Computed values

r2SCAN+rVV10 gives cubic gallium phosphide (100)/tetragonal strontium tungstate (001) an ideal work of separation of 0.880 J m⁻², a shortest distance across the interface of 2.07 angstrom and an interfacial dipole of 1.16 eV.
r2SCAN+rVV10 gives tetragonal iridium oxide (100)/rhombohedral calcium hexafluoroplatinate (12-32) a shortest distance across the interface of 2.05 angstrom and an interfacial dipole of 0.426 eV.